{"formula": "PrNdTe2", "sg": "P-3m1, No. 164", "xc": "r²SCAN+rVV10", "average volume per atom [Å³/atom]": 32.7}
{"formula": "Ca2Y6SbSe7", "sg": "Fm-3m, No. 225", "xc": "r²SCAN, for the best-conducting or the mean polarisation", "remark": "above a zero of ε1 at 2.03 eV that is too damped to count", "lowest plasmon energy for the most conductive or the average polarisation [eV]": 15.27}
{"formula": "YCrTeO6", "sg": "P-31c, No. 163", "xc": "r²SCAN+U", "remark": "without scattering by spins", "lattice thermal conductivity along the a axis at 300 K from the Boltzmann transport equation with r2SCAN+U [W/m·K]": 14.13, "lattice thermal conductivity along the b axis at 300 K (BTE, r2SCAN+U) [W/m·K]": 14.13, "κph ∥ c (300 K, BTE, r2SCAN with Hubbard U) [W/m·K]": 9.53, "largest principal value of the r2SCAN+U BTE lattice thermal conductivity tensor at 300 K [W/m·K]": 14.13, "average lattice thermal conductivity of the isotopically pure crystal at 300 K (BTE, r2SCAN+U) [W/m·K]": 12.73}
{"formula": "BiGaTe2", "sg": "R-3m", "xc": "HSE06+D3", "average volume per atom [Å³/atom]": 28.9}